According to r2SCAN meta-GGA, ordered Cd₀.₈Zn₀.₂S₀.₂Te₀.₈ (R3m) has a volume per atom of 32 Å³/atom. According to HSE03, RbVBr3 (P63/mmc) (remark: not the ground state) has a net magnetization of 0.6 μB/atom. At the optB88-vdW level, Mo₃In (P4/mmm) (in the unit cell of Ta₃In) shows a D(E) averaged from about 0.2 eV below to about 0.2 eV above EF of 0.752 states/eV per atom and a mean carrier speed at the Fermi energy of 3.122 10⁵ m/s. At the r2SCAN meta-GGA level, ZnHgO2 (R-3m) shows a calculated band gap of 1.1 eV. According to r2SCAN meta-GGA, NbTi3C4 (Pmmm) has a volume per atom of 10 Å³/atom. According to PET-MAD-S 1.6 (machine-learned potential), ordered InP₀.₇₅Sb₀.₂₅ (Amm2) (biaxially strained by -0.75% in the (100) plane) has a lowest Γ-point phonon frequency excluding acoustic modes (imaginary reported as negative) of 38.11 cm⁻¹. At the PET-OMat-S (machine-learned potential) level, TiNbMoZn (P4mm) shows a Voigt–Reuss–Hill shear modulus of 50.75 GPa, a Young's modulus (Voigt–Reuss–Hill average) of 136.0 GPa, an elastic constant C11 of 246.5 GPa, an elastic constant C12 of 110.0 GPa, an elastic constant C13 of 102.4 GPa and an elastic constant C33 of 175.6 GPa. At the r2SCAN meta-GGA level, MgTiAu₂ (P6₃/mmc) shows a volumetric mass density of 10.76 g/cm3, an average nearest-neighbor distance of 2.701 Å, an a-axis lattice constant of 4.499 Å, a unit-cell parameter c of 8.212 Å and an average Ti-site bond length (8 nearest neighbors) of 2.886 Å. At the HSE06 hybrid DFT level, molybdenum diboride (P6₃/mmc) shows a calculated band gap of 0.0 eV. In experiments on MoB2 (phase not stated), the band gap is 0 eV (a metal, no gap). According to rVV10, MnSiO3 (Pmma) (remark: not the ground state) has a Voigt–Reuss–Hill shear modulus of 24.35 GPa, a Young's modulus (Voigt–Reuss–Hill average) of 64.69 GPa, a largest atomic spin magnetic moment of 4.181 μB and a Poisson's ratio (Hill) of 0.328. At the HSE06 hybrid DFT level, GaBNP (P3m1) shows a calculated band gap of 0.0 eV. According to r²SCAN+rVV10, InGa₅BAs₇ (R3m) (under uniaxial strain of -1.5% in the [0001] direction) has a strain energy of 2.465 meV per atom and an applied uniaxial stress (σ > 0 for tension) of -2.360 GPa. According to DFT (PBEsol), B₄N₂PAs (R3m) (under uniaxial strain of -1.5% in the [0001] direction) has a D(E) averaged from about 0.2 eV below to about 0.2 eV above EF of 0.033 states/eV per atom, a strain energy of 3.415 meV per atom and an applied uniaxial stress (σ > 0 for tension) of -8.221 GPa. According to r²SCAN+rVV10, HgCdS2 (Cm) has a calculated band gap of 0.6 eV. At the DFT (PBEsol) level, Mo2Ni4Al3Ga3 (I4/mmm) shows a formation energy from the elements of -0.4 eV per atom. According to SG4, InGa4P3Sb2 (R3m) (+3% biaxial strain in the (0001) plane) has a strain energy of 17.27 meV per atom and a mean in-plane normal stress in the tension-positive convention of 3.719 GPa.